Computed values

KInSe2 (I-42d), +1% biaxial strain in the (001) plane | PBEsol+D3(BJ) | electron effective mass m* 0.26 m0
ordered Hf0.75Ti0.25O2 (Amm2) | r2SCAN meta-GGA (remark: doubtful: it includes the strain energy of another functional's geometry) | enthalpy of formation -3.69 eV atom⁻¹
In3NP2 (P3m1) | r2SCAN meta-GGA | lowest zone-center optical phonon frequency (negative if imaginary) 46.74 cm-1
ordered MoS1.75Se0.25 (P3m1) | GFN1-xTB (tight binding) (remark: doubtful: it relaxed to a cell whose proportions differ from the given one's by over 8%) | single-crystal elastic constant C13 11.16 GPa | single-crystal elastic constant C33 79.03 GPa | single-crystal elastic constant C44 6.72 GPa | Hill-averaged Poisson ratio 0.302
Zr3Ag (Pm-3m), -1.5% biaxial strain in the (001) plane | EAM (force field) | energy relative to the unstrained structure 2.478 meV per atom | average in-plane stress (tensile positive) -1.285 GPa
MnCo2NiAl4 (Pmmm), P4/mmm order | SevenNet-l3i5 (machine-learned potential) | mean atomic volume 12.1 Å³ per atom
ZrVN2 (P-3m1), -4.5% biaxial strain in the (0001) plane | DFT (PBEsol) | lowest zone-center optical phonon frequency (negative if imaginary) 198.8 cm-1
ordered In0.5Al0.5P (R3m), biaxially strained by +1% in the (0001) plane | DFT (PBE) | electron effective mass m* 0.11 m0
MgHg3S2Te2 (P3m1) | r2SCAN meta-GGA | mean atomic volume 29.8 Å³ per atom
ordered Hf0.25Zr0.75O2 (P-4m2), keeping the HfTi3O8 lattice | DFT (PBE) | average nearest-neighbour interatomic distance 1.972 Å | mean Zr-site bond distance (CN = 6) 2.009 Å
HfZr3C4 (Pm-3m), -2% uniaxial strain along [111] | DFT (PBEsol) | mean atomic volume 12.4 Å³ per atom
ordered Cd0.75Hg0.25Te (P3m1), biaxially strained by +1% in the (0001) plane | PET-OMAD-S+D3(BJ) (machine-learned potential) | energy relative to the unstrained structure 1.498 meV per atom | average in-plane stress (tensile positive) 0.722 GPa
rock salt titanium(III) nitride, biaxially strained by +1.6% in the (111) plane | DFT (PBE) | D(E) averaged from about 0.2 eV below to about 0.2 eV above EF 0.421 states/eV per atom | ⟨vF⟩ 7.007 10⁵ m/s | energy relative to the unstrained structure 8.333 meV per atom | average in-plane stress (tensile positive) 8.356 GPa
TaNbW2S4Se4 (P-6m2), -0.8% biaxial strain in the (0001) plane | PBE+D3(BJ) | D(E) averaged from about 0.4 eV below to about 0.4 eV above EF 0.397 states/eV per atom | energy relative to the unstrained structure 2.039 meV per atom | average in-plane stress (tensile positive) -2.025 GPa
InAlSb2 (P3m1) | DFT-LDA | harmonic average of the effective mass of holes over crystal directions 0.068 m0
Al2TaBiO8 (P2) | DFT (PBE) | enthalpy of formation -2.21 eV atom⁻¹